First-principles data

monoclinic O7 Sc2 Si1 Ti1 (space group Cm) by LDA (remark: doubtful) -> electron effective mass 4.16 m_e
monoclinic In1 O7 Sc1 Si2 (space group C2) by PBE -> electron effective mass 0.53 m_e
monoclinic Mo1 S2 Se2 W1 (space group Cm), isolated sheet, 5 layers by r2SCAN+D3(BJ) (remark: doubtful) -> electron effective mass 0.50 m_e
rhombohedral Al1 Ga2 In1 O6 (space group R3) by AM05 -> electron effective mass 0.25 m_e